Computed values

rev-vdW-DF2 run on monoclinic Mo3SSeTe6W (Pm) finished: mixing energy relative to WMo3Se2Te6 and WMo3S2Te6 in the Pm structure = -0.511 meV per atom